DFT results

| compound | symmetry | method | remark | formation energy [eV atom⁻¹] |
|---|---|---|---|---|
| La2Ag2SiSn | P3m1, #156 | optB88-vdW | doubtful: it includes the strain energy of another functional's geometry | -0.52 |